Calculations on the (111) surface of L12 AuCu3 [Pm-3m] (6.4 Å film) with r2SCAN yield a vacuum work function of 4.98 eV.

Calculations on a TaTiSiGe(100) slab [Pmmn, No. 59] (slab thickness = 5.4 Å) with PBE yield a vacuum work function of 4.18 eV.

With LDA, we obtain for a nanosheet of Mo3TiTe8 [Pm, No. 6] (thickness 1 layer) (remark: doubtful) a vacuum work function of 5.09 eV.

Calculations on a Ni2MgP(100) slab [Pnma, No. 62] (slab thickness = 6.4 Å) with PBE yield a vacuum work function of 3.62 eV.

Calculations on neutral Te_{Bi} in a sheet of BiSrTe2F (periodic cell with 20 atoms) with LDA (remark: doubtful: the k-mesh, or the interpolation on it, may be too coarse) yield a vacuum work function of 4.64 eV.

Calculations on the (001) surface of tungsten digermanide (WGe2) [I4/mmm, No. 139] (slab thickness = 4.1 Å) with PBE yield a vacuum work function of 4.51 eV.

Calculations on a nanosheet of ordered Hf0.5Ti0.5SSe [Pm, No. 6] (thickness 1 layer) with PBE+D3(BJ) yield a vacuum work function of 5.37 eV.

Measurements on As (R-3m) find a work function of 4.79 eV (photoelectric). With PBE+D3(BJ), we obtain for a nanosheet of orthorhombic arsenic (5 monolayers) a vacuum work function of 4.16 eV.

With PBE, we obtain for a Co2PBr(11-20) slab [P-6m2, No. 187] (slab thickness = 4.9 Å) a vacuum work function of 5.20 eV.

With PBEsol, we obtain for a Ti2CN(010) slab [Pmmn, No. 59] (slab thickness = 4.2 Å) a vacuum work function of 3.18 eV.

Calculations on a FeNi(10-10) slab [R-3m, No. 166] (slab thickness = 3.6 Å) with LDA yield a vacuum work function of 4.67 eV.

Calculations on a Pb3Na(111) slab [Pm-3m, No. 221] (slab thickness = 14.0 Å) with revPBE+D3(BJ) yield a vacuum work function of 3.62 eV.

With r2SCAN, we obtain for a B2 cobalt aluminide(110) slab [Pm-3m, No. 221] (slab thickness = 6.0 Å) a vacuum work function of 4.87 eV.

With r2SCAN, we obtain for the (110) surface of NiAg2Al3 [P4/mmm] (6.3 Å film) a vacuum work function of 4.57 eV.

Calculations on the (110) surface of CSi2 [Imma] (3.8 Å film) with PBE yield a vacuum work function of 4.76 eV.

With RPBE, we obtain for the (010) surface of Ti2NbN3 [Immm] (4.3 Å film) a vacuum work function of 2.62 eV.